We ran r2SCAN+rVV10, corrected for spin-orbit coupling on A15 Zr3Au and found that its formation energy is -0.41 eV/atom.